Task: estimate the DFT-HSE06 result for SnPdI6 (R3).
Answer: calculated energy gap 0.3 eV

Task: estimate the DFT-r2SCAN result for Li5CuO2S (P4/mmm).
Answer: calculated energy gap 2.6 eV

When GeTe (R3m) is measured, the optical gap is 0.8 eV (crystalline, approximate absorption edge, probably Burstein-shifted above the true gap).
Task: estimate the DFT-HSE06 result for GeTe (P63mc).
Answer: calculated energy gap 0.0 eV

Q: What does r²SCAN+rVV10 give for ReNF4 (P1)?
A: The calculated energy gap is 2.2 eV.